Computed values

DFT-r2SCAN run on Ta₄Ru [I4/m] finished: Fermi-level density of states = 0.57 per eV per atom
r2SCAN+rVV10 run on La₅Sn₂Bi₂ [Cmce] finished: Fermi-level density of states = 0.68 per eV per atom